* a-InGaZnO4 (low density, 4.75 g/cc), O atom (bonded to 1 In and 2 Zn; 2.96 Å from the defect) at an O vacancy holding one H (charge +1; as H on metal; the missing O was bonded to 2 Ga and 1 Zn; nearest metals Ga at 1.7 Å, Ga at 1.9 Å, Zn at 2.3 Å, Ga at 3.6 Å and In at 3.8 Å): LAK on r2SCAN geometries (remark: such values missed their lab check; a learned potential made the glass) C_Q(¹⁷O) 5.09 MHz